Calculated properties

We ran r2SCAN meta-GGA on Cd segregated at the Σ5 (210)[001] symmetric tilt grain boundary in fcc Al (on an Al site at a distance of 1.3 Å from the grain boundary plane, 1 solute atom per 0.89 nm² of boundary) (remark: this method missed its lab check) and found that its segregation energy from a substitutional site in bulk Al (negative if bound) is -0.28 eV. We ran r2SCAN+rVV10//rev-vdW-DF2 on AlCl adsorbed on Ru(0001) (lateral cell area: 1.02 nm²) (remark: not checked against measurements; at best metastable in rev-vdW-DF2; a forced packing, past saturation) and found that its mean adsorption energy per adsorbate (negative if bound) (13.8 per nm²) is -2.62 eV. When Y-doped rutile TiO2 with 2 Y replacing Ti and 1 O vacancy per 8 formula units (film orientation: (101), in-plane lattice: clamped to SnO2, space group: P1, configuration: lowest in energy found) is calculated with r2SCAN+rVV10 (remark: not checked against measurements), the strain energy relative to the stress-free cell is 1.7 meV per formula unit, the mean in-plane stress (positive if tensile) is 1.3 GPa, the strain imposed on the film's plane through the basal lattice constant (positive if tensile) is 0.20 % and the strain imposed on the film's plane through lattice constant c (positive if tensile) is 2.05 %. When the reaction Ti(N(CH3)2)3* → Ti(N(CH3)2)2* + N(CH3)2* on Si-terminated C54-TiSi2(111) is calculated with optB88-vdW//rev-vdW-DF2 (remark: this method puts whole depositions too far uphill), the reaction energy (each species adsorbed separately) is -0.25 eV. When the Zr_B defect in zinc-blende BP (F-43m, cubic) (best-case growth conditions for incorporation, μ_Zr = -2.99 eV and μ_B = -0.83 eV with the elemental standard states as zero) is calculated with r2SCAN with HSE06 band edges (remark: not converged with the cell's size; not checked against measurements), the formation energy with Fermi level at valence band top (charge +1) is 5.80 eV, the formation energy with Fermi level at valence band top (charge 0) is 7.52 eV, the formation energy with Fermi level at valence band top (charge -1) is 9.69 eV and the formation energy with Fermi level in mid gap is 6.78 eV. We ran rev-vdW-DF2 on atomic H adsorbed on Mo(110) precovered with 1.7 PhEt per nm² (1.75 nm² cell, PhEt: ethylbenzene) (remark: the search may have missed a lower arrangement of the layer) and found that its net Bader charge on the adsorbate is -0.47 e, its work function change on adsorption is -0.01 eV and its highest harmonic wavenumber of the adsorbate is 1145 cm-1. When breakdown of CHCHCH already adsorbed on Al/Ni-terminated NiAl(110) into C2H2* and CH* is calculated with harmonic transition-state theory on optB88-vdW//rev-vdW-DF2 (remark: the same calculation in rev-vdW-DF2 missed its lab check on barriers), the log10 of the forward rate constant in s⁻¹ (200 °C) is 2.2, the log10 of the forward rate constant in s⁻¹ (300 °C) is 4.1, the log10 of the forward rate constant in s⁻¹ (400 °C) is 5.4 and the log10 of the backward rate constant in s⁻¹ (300 °C, per site at unit coverages) is 4.4. We ran RPBE//rev-vdW-DF2 on CH3OH/γ-TiAl(110) (Al-terminated) (remark: the same calculation in rev-vdW-DF2 missed its lab check) and found that its adsorption energy (negative if bound) is -0.30 eV and its formation energy (against CH4(g), H2O(g) and H2(g)) is 0.99 eV. We ran HSE06 hybrid DFT on diffusion of interstitial germanium in GaN (path: the lowest for long-range travel within one plane, charge +2) (remark: a rival form or path lies close; not checked against measurements) and found that its lowest principal value of the saddle's elastic dipole less the ground state's orientation average (positive if it expands the crystal) is -16.4 eV, its middle principal value of the saddle's elastic dipole less the ground state's orientation average (positive if it expands the crystal) is 2.3 eV and its highest principal value of the saddle's elastic dipole less the ground state's orientation average (positive if it expands the crystal) is 16.0 eV. We ran r2SCAN+rVV10 on the etch step (*Ge)(*Si)GeCl2 + Cl2(g) → (*Si)GeCl3 + *GeCl (Cl2 breaking the Ge-Ge back bond; once the site has reacted with 1 Cl2) on (100)-oriented Si0.5Ge0.5 with a 2×1 surface whose dimer atoms each carry one Cl (at the Ge that starts bonded to Cl at 2.18, Cl at 2.27, Si at 2.44 and Ge at 2.52 Å, whose 2.52 Å bond breaks, 1.22 nm² cell) (remark: includes the strain of a crowded layer; one random arrangement of the alloy) and found that its length of the new Ge-Cl bond in the product (shorter of two) is 2.18 Å and its length of the new Ge-Cl bond in the product (longer of two) is 2.24 Å. When dissociative electron capture by gaseous HfOCl2 to give HfOCl + Cl⁻ is calculated with B2GP-PLYP-D3(BJ)//ωB97X-D3(BJ) (remark: not checked against measurements), the thermochemical threshold energy at 0 K is 1.43 eV. When the reaction Al(CH3)2Cl* + TiBr4* → Al(CH3)2BrCl* + TiBr3* on Al-terminated Al3Ti(110) is calculated with r2SCAN+rVV10//rev-vdW-DF2 (remark: this method puts whole depositions too far uphill; an adsorbate has partly split; may include the slab's own magnetism; the program warned about an electronic state), the reaction energy (each species adsorbed separately) is 0.09 eV. When an In atom (bonded to 6 O; 2.86 Å from the defect) at interstitial H (charge +1; as a hydroxyl; nearest metals Ga at 2.4 Å, Zn at 2.5 Å, Ga at 2.5 Å, Ga at 2.8 Å and In at 2.9 Å) in amorphous In-Ga-Zn-O (In:Ga:Zn = 2:2:1) is calculated with HSE06 on r2SCAN geometries (remark: such values missed their lab check, which had only other elements; a learned potential made the glass; includes a lasting rearrangement of the glass), the quadrupole coupling C_Q of ¹¹⁵In is 226 MHz. We ran r2SCAN meta-GGA on an H atom (neighbours In at 1.88 Å (which has 4 O), In at 2.35 Å (4 O), In at 2.42 Å (5 O); nearest O at 2.86 and 2.89 Å) at an O vacancy holding one H (charge +1; as H on metal; the missing O was bonded to 3 In; nearest metals In at 2.2 Å, In at 2.2 Å, In at 2.3 Å, In at 3.8 Å and In at 3.8 Å) in amorphous In2O3 (remark: such values missed their lab check, which had only other elements; a learned potential made the glass) and found that its quadrupole coupling C_Q of ²H is 0.040 MHz and its field-gradient asymmetry η is 0.36. When a self-supporting film (orientation (111), thickness 1.18 nm) of Al3Sc (Pm-3m, cubic) (slab of 5 atomic layers, ordered H adlayer (3.5 atoms/nm²) on the top surface) is calculated with PBEsol on rescaled r2SCAN geometries, the density of states at the Fermi level (per atom of the conductor) is 0.393 states/(eV atom). We ran ωB97M-V//r2SCAN+rVV10 on the etch step (*N)2Si(OH)2 + HCOOH(g) → (*N)Si(OCHO)(OH)2 + *NH (HCOOH breaking the Si-N back bond; once the site has reacted with 1 H2O; the site also has a dative bond to *NH2) on β-Si3N4(0001) surface with 6.0 NH2 and 6.0 NH groups per nm² (A = 1.50 nm² per surface cell) (remark: not checked against measurements) and found that its adsorption energy before reaction (negative if bound) is -0.68 eV and its reaction energy (from the separated reactants to the product) is -0.96 eV.